Computed values

Formula	System	Method	Remark	Shortest O–Hf distance between the molecule and the surface (O in the molecule, Hf in the surface) [angstrom]	Shortest H–O distance between the molecule and the surface (H in the molecule, O in the surface) [angstrom]	Maximum O-H bond strain in the molecule on adsorption [%]	net charge of the adsorbed molecule by Bader charge analysis [e]
OH-terminated amorphous HfO$_{2}$ (6.7 OH nm⁻²)	HCOOH adsorbed, lateral cell area: 1.19 nm²	r2SCAN+rVV10	one patch of a glass that a learned potential made	2.35	1.43	9	-0.05